We ran r²SCANh on TiSn15O32 in Fmmm, No. 69 and found that its magnetic moment is 0.0 μB/atom.

When Hg4SeS3 in P-43m is calculated with r²SCAN+rVV10, the volume is 26 Å³/atom.